formula, space group, functional, result
La3CrIn3Ge2, P-62m, DFT-r2SCAN, modulus of the chromium nuclear quadrupole coupling e²Qq/h 5.41 MHz; max. NQR freq. (Cr) 2.71 MHz; electric field gradient (EFG) Vzz at indium nuclei -14.7 ×10²¹ V/m²; EFG asymmetry (In) 0.12; modulus of the indium nuclear quadrupole coupling e²Qq/h 274 MHz; max. NQR freq. (In) 45.6 MHz
CaNiAl4, No. 63, DFT-r2SCAN, modulus of the nickel nuclear quadrupole coupling e²Qq/h 6.03 MHz; max. NQR freq. (Ni) 3.39 MHz
Hf3Pt3As4, No. 220, DFT-r2SCAN, modulus of the arsenic nuclear quadrupole coupling e²Qq/h 91.5 MHz; max. NQR freq. (As) 45.7 MHz
ScTiIrO6, No. 163, DFT-r2SCAN, modulus of the titanium nuclear quadrupole coupling e²Qq/h 5.17 MHz; max. NQR freq. (Ti) 1.11 MHz; electric field gradient (EFG) Vzz at oxygen nuclei 7.00 ×10²¹ V/m²; EFG asymmetry (O) 0.14; modulus of the oxygen nuclear quadrupole coupling e²Qq/h 4.33 MHz; max. NQR freq. (O) 1.29 MHz
Sr2LuTaO6, No. 14, DFT-r2SCAN, modulus of the lutetium nuclear quadrupole coupling e²Qq/h 218 MHz; max. NQR freq. (Lu) 46.7 MHz; electric field gradient (EFG) Vzz at tantalum nuclei 2.87 ×10²¹ V/m²; EFG asymmetry (Ta) 0.67; modulus of the tantalum nuclear quadrupole coupling e²Qq/h 220 MHz; max. NQR freq. (Ta) 44.9 MHz
YScMgRu, No. 99, DFT-r2SCAN, modulus of the ruthenium nuclear quadrupole coupling e²Qq/h 45.3 MHz; max. NQR freq. (Ru) 13.6 MHz
NaReO2F4, No. 113, r2SCAN+rVV10, modulus of the rhenium nuclear quadrupole coupling e²Qq/h 1073 MHz; max. NQR freq. (Re) 289 MHz; electric field gradient (EFG) Vzz at oxygen nuclei 7.97 ×10²¹ V/m²; EFG asymmetry (O) 0.22; modulus of the oxygen nuclear quadrupole coupling e²Qq/h 4.93 MHz; max. NQR freq. (O) 1.47 MHz
ScZr2Ga2, No. 127, DFT-r2SCAN, modulus of the zirconium nuclear quadrupole coupling e²Qq/h 23.5 MHz; max. NQR freq. (Zr) 7.03 MHz; electric field gradient (EFG) Vzz at gallium nuclei -2.61 ×10²¹ V/m²; EFG asymmetry (Ga) 0.53; modulus of the gallium nuclear quadrupole coupling e²Qq/h 10.8 MHz; max. NQR freq. (Ga) 5.65 MHz
Sc2Co2In, No. 65, DFT-r2SCAN, modulus of the cobalt nuclear quadrupole coupling e²Qq/h 33.2 MHz; max. NQR freq. (Co) 6.76 MHz; electric field gradient (EFG) Vzz at indium nuclei -17.5 ×10²¹ V/m²; EFG asymmetry (In) 0.13; modulus of the indium nuclear quadrupole coupling e²Qq/h 326 MHz; max. NQR freq. (In) 54.3 MHz
SrIrAl, No. 129, DFT-r2SCAN, modulus of the aluminum nuclear quadrupole coupling e²Qq/h 1.64 MHz; max. NQR freq. (Al) 0.491 MHz
Zr3Ni2RhZn3, No. 189, DFT-r2SCAN, modulus of the nickel nuclear quadrupole coupling e²Qq/h 26.1 MHz; max. NQR freq. (Ni) 13.0 MHz; electric field gradient (EFG) Vzz at rhodium nuclei 5.45 ×10²¹ V/m²; EFG asymmetry (Rh) 0.00; electric field gradient (EFG) Vzz at zinc nuclei 2.97 ×10²¹ V/m²; EFG asymmetry (Zn) 0.01
Zr2TiGa2, P4/mbm, DFT-r2SCAN, modulus of the titanium nuclear quadrupole coupling e²Qq/h 12.8 MHz; max. NQR freq. (Ti) 2.73 MHz; electric field gradient (EFG) Vzz at gallium nuclei -2.58 ×10²¹ V/m²; EFG asymmetry (Ga) 0.05; modulus of the gallium nuclear quadrupole coupling e²Qq/h 10.7 MHz; max. NQR freq. (Ga) 5.33 MHz
YRuRhGe2, No. 119, DFT-r2SCAN, modulus of the germanium nuclear quadrupole coupling e²Qq/h 24.0 MHz; max. NQR freq. (Ge) 3.81 MHz
Sr2MgNi3Ge4, P-4m2, DFT-r2SCAN, modulus of the magnesium nuclear quadrupole coupling e²Qq/h 0.365 MHz; max. NQR freq. (Mg) 0.109 MHz
Ba2BiAlTe5, No. 36, r2SCAN+rVV10, modulus of the aluminum nuclear quadrupole coupling e²Qq/h 4.17 MHz; max. NQR freq. (Al) 1.22 MHz
Mg2NiPd9, No. 123, DFT-r2SCAN, modulus of the nickel nuclear quadrupole coupling e²Qq/h 24.4 MHz; max. NQR freq. (Ni) 12.2 MHz